crystal & case & theory & remark & energy relative to AbC AbA stacking [meV per unit cell] & interlayer gap Δz between the interfacial atomic planes [Å] & electrostatic potential offset between vacuum plateaus (top minus bottom) [mV] & interlayer shear frequency ω$_S$ in the rigid-layer model [cm^-1] & interlayer breathing mode of rigid layers [cm^-1] & interlayer electron transfer (bottom to top) [×10¹² cm⁻²] \\
\hline
parallel bilayer of H-WTe2 on ZrS2 in AbC BcB stacking & stacking notation starts at the bottom, capitals mark anions, common in-plane lattice imposed on the layers & r2SCAN+rVV10 & not checked against measurements; rough, as the gap is nearly or fully closed & 10.88 & 3.320 & 440.1 & 13.9 & 31.4 & -12.92 \\